Calculated properties

formula & symmetry & theory & result \\
\hline
Al₂C₂Nb₃Zr & P3m1, no. 156 & r²SCAN & calculated bandgap energy 0.00 eV \\
Cu₄GeLa₂P₂Sb & I2₁2₁2₁, no. 24 & MACE-MPA-0 (machine-learned potential) & frequency of the highest optical mode at Γ in the computed cell 292.4 1/cm; ΔH_mix relative to La₂Cu₄GeSb₃ (P4̄m2) and La₂Cu₄GeP₃ (P4̄m2) -8.453 meV per atom \\